crystal & symmetry & case & theory & remark & result \\
\hline
ordered Sc$_{0.8}$Al$_{0.2}$N & #166 & Si-on-N substitution ($\mathrm{Si_{N}}$) (site 3 of 3), 1-in-20 replacement & PBEsol & - & a-axis length 3.130 angstrom; unit-cell edge length c 38.60 angstrom; mean dopant–neighbour distance over the 6 closest atoms 2.413 angstrom; volumetric strain based on volume per atom 3.221 % \\
InGa$_3$SbP$_3$ & #160 & - & PBE & - & B$_0$ 61 GPa \\
tantalum ruthenium boride Ta$_3$Ru$_5$B$_2$ & #127 & Ti-on-Ta substitution ($\mathrm{Ti_{Ta}}$) (8-fold site), 1-in-12 replacement & PBE & - & a-axis length 9.412 angstrom; unit-cell edge length c 3.013 angstrom; mean dopant–neighbour distance over the 8 closest atoms 2.620 angstrom; volumetric strain based on volume per atom -0.585 % \\
SnPb$_3$Se$_2$S$_2$ & #25 & - & PBEsol & - & calculated density 7.473 g/cm^3; average distance from each atom to its closest neighbor 2.871 angstrom; a-axis length 4.216 angstrom; b-axis lattice constant 8.435 angstrom; unit-cell edge length c 6.013 angstrom; avg. distance from Pb to its 6 NNs 2.999 angstrom \\
KSi$_3$P$_3$ & #62 & - & PBE & - & heat of formation -0.27 eV atom⁻¹ \\
rhombohedral GST124 & - & - & optB88-vdW & - & N(E) within ~0.4 eV of E$_F$ 0.478 states/eV per atom \\
ordered AlTe$_{0.5}$Se$_{0.5}$ & #160 & neutral Se on the Te site ($\mathrm{Se_{Te}}$), vs. pure elements, 52 atoms/cell & PBE+D3(BJ) & - & defect formation energy -0.87 eV \\
yttrium molybdenum selenide YMoSe$_3$ & #156 & - & rSCAN & - & N(E) within ~0.2 eV of E$_F$ 0.452 states/eV per atom; near-E$_F$ spin polarization -28.84 %; maximum local spin moment 1.636 μ_B \\
Ti-Mo compound TiMo & #65 & (010) face, thickness t = 11.7 Å & EAM (force field) & - & E$_{surf}$ 1.76 J/m^2 \\
tetragonal strontium hafnate (100) surface & - & thickness t = 5.7 Å & vdW-DF-C09 & doubtful: it includes the strain energy of another functional's geometry & E$_{surf}$ 1.49 J/m^2 \\
RhPt2 & P-3m1 & Pd substituting for Rh, under +1.5% of biaxial strain in the (0001) plane ({111} on the underlying cubic axes), 11.1% Pd & PBEsol & - & N(E) within ~0.4 eV of E$_F$ 1.662 states/eV per atom \\
NaLi3PbO4 & P-1 & - & r2SCAN & - & mean atomic volume 11.1 Å^3/atom \\
vanadium niobium oxide VNbO$_4$ & #44 & F-on-O substitution ($\mathrm{F_{O}}$) (next to 1 Nb and 2 V), doped with 12.5% fluorine & PBEsol & - & a-axis length 3.924 angstrom; b-axis lattice constant 5.954 angstrom; unit-cell edge length c 9.288 angstrom; mean dopant–neighbour distance over the 3 closest atoms 2.128 angstrom; volumetric strain based on volume per atom 3.054 % \\
ordered Si$_{0.625}$Ge$_{0.375}$ & #215 & Ga-on-Si substitution ($\mathrm{Ga_{Si}}$) (next to 3 Ge and 1 Si), 1-in-20 replacement & PET-OMAD-S (machine-learned potential) & - & substitutional energy 0.10 eV \\
yttrium indium nitride YInN$_2$ & #164 & O-on-N substitution ($\mathrm{O_{N}}$) (next to 3 In and 3 Y), doped with 16.7% oxygen & r2SCAN & - & a-axis length 3.402 angstrom; unit-cell edge length c 16.55 angstrom; mean dopant–neighbour distance over the 6 closest atoms 2.462 angstrom; volumetric strain based on volume per atom 1.243 % \\
bulk Janus 3R-MoSSe & - & ultrathin sheet, 1 monolayer & PBE & doubtful & ionization potential (IP) 5.20 eV \\